Simulation summary

RPBE gives an individual Sb atom on the (100) surface of Mo (remark: not checked against measurements) an adatom adsorption energy, E$_{ads}$ = E(slab+atom) − E(slab) − E(atom) of -4.660 eV. RPBE gives a single Co adatom on Mg(0001) (remark: the same calculation in r2SCAN+rVV10 missed its lab check on metal adatoms) an adatom adsorption energy, E$_{ads}$ = E(slab+atom) − E(slab) − E(atom) of -2.143 eV. r²SCAN+rVV10 gives a single Hf adatom on 1L-MoSe$_2$ (remark: this method missed its lab check on metal adatoms; the adatom is metastable, as it's lower once it enters or rearranges the surface; functionals disagree on its spin) an adatom adsorption energy, E$_{ads}$ = E(slab+atom) − E(slab) − E(atom) of -2.312 eV. r²SCAN+rVV10 gives a single Sn adatom on W(100) (remark: this method missed its lab check on metal adatoms; the program warned about an electronic state; the slab's magnetism may be an artefact) an adatom adsorption energy, E$_{ads}$ = E(slab+atom) − E(slab) − E(atom) of -5.573 eV. GGA-PBEsol predicts that a single Ti adatom on Ir(111) under 1.5% of biaxial compression (remark: the same calculation in r2SCAN+rVV10 missed its lab check on metal adatoms) has an adatom adsorption energy, E$_{ads}$ = E(slab+atom) − E(slab) − E(atom) of -7.052 eV. GGA-PBEsol predicts that an individual Si atom on the (110) surface of Cu (remark: not checked against measurements) has an adatom adsorption energy, E$_{ads}$ = E(slab+atom) − E(slab) − E(atom) of -5.479 eV. RPBE predicts that an individual Al atom on the (111) surface of Rh (remark: the same calculation in r2SCAN+rVV10 missed its lab check on metal adatoms) has an adatom adsorption energy, E$_{ads}$ = E(slab+atom) − E(slab) − E(atom) of -3.955 eV. r²SCAN+rVV10 predicts that a single Mn adatom on Ti(0001) under 3% of biaxial tension (remark: this method missed its lab check on metal adatoms; functionals disagree on its spin) has an adatom adsorption energy, E$_{ads}$ = E(slab+atom) − E(slab) − E(atom) of -2.888 eV. rev-vdW-DF2 predicts that a single Zn adatom on Si(100)-(2×1), with one OH and one H on each dimer, and every OH on the same side of the row (remark: the same calculation in r2SCAN+rVV10 missed its lab check on metal adatoms; the adatom is only metastable, as it can react with the surface) has an adatom adsorption energy, E$_{ads}$ = E(slab+atom) − E(slab) − E(atom) of -0.177 eV. GGA-PBEsol gives an individual Cr atom on the (100) surface of Pt (remark: the same calculation in r2SCAN+rVV10 missed its lab check on metal adatoms) an adatom adsorption energy, E$_{ads}$ = E(slab+atom) − E(slab) − E(atom) of -4.775 eV. GGA-PBEsol predicts that a single adatom of W on Al(111) with one quarter of its top-layer sites taken by Pt (remark: the same calculation in r2SCAN+rVV10 missed its lab check on metal adatoms; a lower site may have been missed; the adatom is metastable, as it's lower once it enters or rearranges the surface; the added element's arrangement is assumed) has an adatom adsorption energy, E$_{ads}$ = E(slab+atom) − E(slab) − E(atom) of -4.285 eV. RPBE predicts that a single N adatom on Nb(110) (remark: not checked against measurements) has an adatom adsorption energy, E$_{ads}$ = E(slab+atom) − E(slab) − E(atom) of -7.257 eV.